{"compound": "β-Si3N4(0001) with 6.0 NH2 and 6.0 NH per nm²", "system": "band of the rock of NH2 bonded to two Si (one mode per cell) at the reacting site after the step N-MoF5* + NH3 → N-MoF4(NH2)* + HF (earlier: MoF6 binds at N-H and loses F as HF; one surface proton had also moved), 1.5 nm² cell", "method": "PBEsol", "remark": "not checked against measurements; the product may have lower forms; less sure, as it couples to atoms that were held; rough, from few k-points", "sum of the two in-plane components of the infrared intensity per cell [km/mol]": 55}
{"compound": "substitutional S on the O site near the interface of amorphous Al2O3 on monolayer MoS2", "system": "6.6 Å from interface 1 in a-Al2O3, coordinated by 3 Al", "method": "HSE06+D3(BJ)", "remark": "one site in one model; a metastable level; includes a wider rearrangement of the stack; this method missed its lab check", "trap energy above the valence band of 1L MoS2, +2/+1 transition [eV]": 1.67, "trap depth ε(+2/+1) below the monolayer MoS2 CBM [eV]": 0.45, "(+2/+1) charge transition level above the VBM of amorphous Al2O3 [eV]": 2.50, "E_C − E_t (+2/+1, a-Al2O3) [eV]": 2.94}
{"compound": "clean Nb(110)", "system": "ordered monolayer of the phosphonic acid C12H27O3P (R-PO(OH)2 → RPO3H* + ½ H2, R = dodecyl), 3.72 × 10¹⁴ molecules/cm², 2 per cell", "method": "optB88-vdW on rev-vdW-DF2 geometries", "remark": "not checked against measurements; noisy by about 0.05 eV", "substrate work function before coating [eV]": 4.71}
{"compound": "reaction HI* → H* + I* on Mo(110) precovered with 1.7 PhEt per nm²", "system": "1.75 nm² cell, PhEt: ethylbenzene", "method": "rev-vdW-DF2", "remark": "the search may have missed a lower arrangement of the layer; the saddle is mainly another motion than the bond's breaking", "transition-state I–H bond length for the bond being broken [Å]": 1.90, "abs(ν_imag) at the TS, rigid slab [cm⁻¹]": 44, "net adsorbate charge at the transition state from Bader analysis [e]": -0.36, "ZPVE correction to the forward barrier height [eV]": -0.02}
{"compound": "P21/c Hf0.5Zr0.5O2 co-doped with 3.12% Ga and 3.12% Sc on the cation sublattice, charge-compensated by vacancies on 1.56% of O sites", "system": "stress-free, Hf15Zr15GaScO63 SQS supercell, one configuration", "method": "LDA", "direction-averaged clamped-strain static permittivity": 18.5, "lowest principal low-frequency permittivity at constant strain, electronic plus ionic": 15.5, "median principal value of the static relative permittivity tensor, constant strain": 19.3, "largest principal static dielectric constant at fixed strain": 20.6}
{"compound": "rutile TiO2 supercell (16 formula units) with 2 Ga and 1 Mo substituting for Ti atoms", "system": "lowest-energy configuration found, relaxed to zero stress, space group Cm, parent rutile axes with a ≤ b", "method": "r²SCAN+rVV10", "remark": "not checked against measurements; functionals disagree on whether it's polar; the cell is polar, so this may be a frozen ferroelectric's response; undoped rutile TiO2 comes out much too soft; includes local shifts around the defects", "formal-charge ionic polarization [μC cm⁻²]": 5.7}
{"compound": "hydrogen interstitial (H_i) in amorphous SnO2", "system": "independent structural model 2 with 156 atoms", "method": "HSE06 + transition-state theory with r²SCAN prefactors", "remark": "a learned potential made the glass; the activation energy is too high, to judge by measurements on In-Ga-Zn oxides", "E_a of defect diffusion in charge state +1, 100–400 °C [eV]": 1.61, "log10 of the Arrhenius prefactor of the diffusivity in cm²/s for charge +1 between 100 and 400 °C": -0.7}
{"compound": "amorphous indium gallium zinc oxide with an atomic ratio of In:Ga:Zn = 2:1:2", "system": "Ga atom (bonded to 4 O; 3.54 Å from the defect) at interstitial H (charge -1; as H on metal; nearest metals In at 1.8 Å, In at 2.2 Å, Ga at 2.7 Å, Zn at 2.8 Å and Ga at 2.9 Å)", "method": "HSE06 on r²SCAN geometries", "remark": "such values missed their lab check; a learned potential made the glass; usually not the lowest form at this charge", "C_Q(⁷¹Ga) [MHz]": -8.5}